DFT results

r2SCAN predicts that Y2Mn2N3Cl3 (space group P-6m2) has a magnetic moment per atom of 0.7 Bohr magnetons per atom.
PBE gives La2Y3LuO9 (space group Cm) (-1% biaxial strain in the (100) plane) an electron effective mass m* of 1.15 m0.
PBE gives Tm₂Mn₃Rh₉As₇ (space group P6̄) a lattice constant a of 10.01 Å and a cell parameter along the c axis of 3.850 Å.
PBEsol predicts that AuBiZr₂O₆ (space group P4/mmm) (at 1.5 GPa) has a lattice constant a of 4.014 Å, a cell parameter along the c axis of 8.353 Å, a density of 8.443 g/cc, an average nearest-neighbor distance of 2.191 Å, a minimum first-shell coordination distance d_min of Zr of 2.041 Å and a longest Zr bond length in the first coordination shell of 2.105 Å.
MACE-MPA-0 (machine-learned potential) predicts that Ag₂Pd₇Sn₃ (space group P3m1) has an elastic constant C11 of 172.4 GPa, an elastic constant C12 of 110.6 GPa, an elastic constant C13 of 83.63 GPa, an elastic constant C33 of 168.7 GPa and an elastic constant C44 of 14.17 GPa.
r2SCANh gives Sr₂TiSnO₆ (space group P4mm) a theoretical band-gap energy of 4.5 eV.
PBEsol predicts that 4H-silicon carbide (space group P6₃mc) (-2.4% biaxial strain in the (0001) plane) has a (0001) out-of-plane strain of 0.532 %.
PET-OMat-S (machine-learned potential) gives CoZnSiO₄ (space group Imma) (-1% biaxial strain in the (100) plane) a total energy per atom referenced to zero strain of 2.180 meV per atom and a mean biaxial stress (tension positive) of -3.556 GPa.
PET-OMat-S (machine-learned potential) gives NbSi3CGe3 (space group R3m) a heat of formation of 0.3 eV atom⁻¹.
LDA gives a nanosheet of WAsBr (+1% biaxial strain in its plane) (remark: doubtful) an electronic density of states near the Fermi level (within about 0.2 eV) of 0.279 states/eV per atom.
GW (G0W0 from PBE) predicts that ordered Ge₀.₇₅Si₀.₂₅O₂ (space group C2/m) (-0.8% uniaxial strain along [100]) has a theoretical band-gap energy of 4.6 eV.
PBEsol predicts that Ru₅CoSi₂Ge (space group Amm2) has a heat of formation of -0.2 eV atom⁻¹.
PBE gives ordered W₀.₅Mo₀.₅N (space group P3̄m1) (remark: without LO-TO splitting) a maximum zone-center phonon frequency (no LO-TO splitting) of 600 cm-1.
r2SCAN predicts that Cs₂CoTi₂O₆ (space group C222₁) has a highest spin moment of any atom of 2.620 μB.
PBE gives ordered Ge₁.₅Sn₁.₅N₄ (space group P6̄) (remark: doubtful) a harmonic average of the effective mass of holes over crystal directions of 1.884 m0.
SevenNet-0 (machine-learned potential) gives titanium orthosilicate (TiSiO₄) (space group P4̄2₁m) a G_Hill of 133.0 GPa, an isotropic Young's modulus in the Voigt–Reuss–Hill (VRH) scheme of 337.6 GPa, an elastic constant C11 of 317.1 GPa, an elastic constant C12 of 173.5 GPa, an elastic constant C13 of 180.5 GPa and an elastic constant C33 of 560.5 GPa.
CHGNet 0.3.0 (machine-learned potential) gives MgSiN2 (space group R-3m) a V/N of 9 Å³/atom.
LAK gives ZrReS₃Te (space group P3m1) an electronic density of states near the Fermi level (within about 0.2 eV) of 0.753 states/eV per atom.
PBEsol gives ZrMoN₂ (space group P6̄m2) (+1.5% biaxial strain in the (0001) plane) an electronic density of states near the Fermi level (within about 0.2 eV) of 0.284 states/eV per atom, a ⟨v_F⟩ of 2.253 10⁵ m/s, a total energy per atom referenced to zero strain of 8.090 meV per atom and a mean biaxial stress (tension positive) of 8.397 GPa.
r2SCAN predicts that RuRh (space group R3̄m) (-1.5% biaxial strain in the (11-20) plane) (remark: doubtful: the average over energy may be far from the value at the Fermi level itself, and can even change the other way) has an electronic density of states near the Fermi level (within about 0.2 eV) of 0.971 states/eV per atom.
PET-OMat-S (machine-learned potential) predicts that Co2Ni5 (space group Immm) (+2% uniaxial strain along [100], other dimensions held) has a total energy per atom referenced to zero strain of 4.412 meV per atom and a uniaxial stress σ (positive in tension) of 6.343 GPa.
MACE-MPA-0 (machine-learned potential) gives Ni₂CuSn (space group Pmm2) a G_Hill of 49.03 GPa, an isotropic Young's modulus in the Voigt–Reuss–Hill (VRH) scheme of 131.9 GPa, a Poisson's ratio ν_H in the Hill approximation of 0.345, a polycrystalline longitudinal sound velocity of 4.714 km/s, a polycrystalline shear wave velocity of 2.292 km/s and a θ_D from the mean sound velocity of 323.4 K.
PBEsol gives Hf₂NbN₃ (space group P3̄m1) (remark: doubtful) a heat of formation of -1.7 eV atom⁻¹.
optB88-vdW gives Sr₂TiRuO₆ (space group P4/mmm) (-3% biaxial strain in the (001) plane) an electronic density of states near the Fermi level (within about 0.2 eV) of 0.453 states/eV per atom, a total energy per atom referenced to zero strain of 27.52 meV per atom and a mean biaxial stress (tension positive) of -12.35 GPa.
MACE-MPA-0 (machine-learned potential) gives NaPd₂O₃ (space group R3̄m) a lowest ω_opt(Γ) (< 0 if imaginary) of 95.02 cm-1.
LDA predicts that TaMo₅N₆ (space group C2/m) has a V/N of 10 Å³/atom.
PBE predicts that rhombohedral antimony (remark: doubtful) has an electronic density of states near the Fermi level (within about 0.4 eV) of 0.178 states/eV per atom.
LDA predicts that antifluorite dimagnesium carbide (-1.2% uniaxial strain along [001]) (remark: doubtful) has an electron effective mass m* of 0.27 m0.
PBEsol predicts that TiW₂NbSi₄ (space group Pmm2) (+2.4% uniaxial strain along [100]) has an electronic density of states near the Fermi level (within about 0.2 eV) of 0.510 states/eV per atom.
Stillinger-Weber (force field) gives HgZn₂S₃ (space group P3m1) a K_0 of 85 GPa.
PBEsol predicts that Ga₂Al₃P₂As₃ (space group R3m) (+1% uniaxial strain along [1-100]) (remark: doubtful) has an electron effective mass m* of 0.34 m0.
PBEsol+D3(BJ) predicts that cerium hexaboride (CeB₆) (space group Pm3̄m) (-0.5% uniaxial strain along [111]) has a highest spin moment of any atom of 0.516 μB, a total energy per atom referenced to zero strain of 0.169 meV per atom and a uniaxial stress σ (positive in tension) of -1.010 GPa. Measurements on unstrained CeB6 (CaB6 type, Pm-3m) find an ordered moment of 0.7 μB (for Ce, 1.3 K).